DFT results

Compound  Space group  System  Functional  Remark  Result
ordered In0.875Ga0.125Sb  Pmm2  neutral Ga-on-Sb antisite defect (site 2 of 6), 32-atom supercell  HSE06  -  calculated ε(lowest unoccupied) − ε(highest occupied) 0.000 eV
ordered Ge0.9375Si0.0625  Cm  neutral missing Si atom, 64-atom supercell  HSE06  -  calculated ε(lowest unoccupied) − ε(highest occupied) 0.000 eV
Bi2MnSe4  I41/amd  neutral Se-on-Bi antisite defect, 28-atom supercell  HSE06  -  calculated ε(lowest unoccupied) − ε(highest occupied) 0.421 eV; maximum spin magnetic moment on a single atom 4.434 Bohr magnetons
As7B2GaIn4  Imm2  neutral missing As atom (next to 4 In), 28-atom supercell  HSE06  -  calculated ε(lowest unoccupied) − ε(highest occupied) 0.000 eV
Ag2HgSnSe4  Pmn21  Te substituting for Ag, 1 in 8  LDA  doubtful: the moment doesn't fit the electron count, so bands are partly filled on this k-mesh  calculated ε(lowest unoccupied) − ε(highest occupied) 0.000 eV
ordered InP0.5As0.5  I212121  Pb replacing In (site 2 of 3), 1 in every 16 substituted  PBEsol  -  calculated ε(lowest unoccupied) − ε(highest occupied) 0.000 eV
ordered In0.5Al0.5O  R-3m  Si replacing Al, 1 in every 7 substituted  WC  -  calculated ε(lowest unoccupied) − ε(highest occupied) 0.000 eV
ordered W0.25Mo0.75S1.5Se0.5  Imm2  neutral H interstitial, 24-atom supercell  HSE06+D3(BJ)  -  calculated ε(lowest unoccupied) − ε(highest occupied) 0.000 eV